DFT results

BEEF-vdW gives Hg6SSe5 (No. 1) a calculated energy gap between occupied and unoccupied states of 0.000 eV.
PBEsol+D3 gives a Sn_Te center (site 1 of 5) in In2Te5(I) (10% Sn) a calculated energy gap between occupied and unoccupied states of 0.000 eV.
BEEF-vdW gives Sn substituting for As (site 2 of 2) in Ga2AsSb (P1) (1 in 8) a calculated energy gap between occupied and unoccupied states of 0.000 eV.
RS-DDH gives a substitutional K impurity at the Ti site in ilmenite nickel titanate (R-3) (1/8 substitution) (remark: not the ground state) a calculated energy gap between occupied and unoccupied states of 1.405 eV, a cell spin magnetic moment of 13 μ_B and a maximum local spin moment of 1.699 μ_B.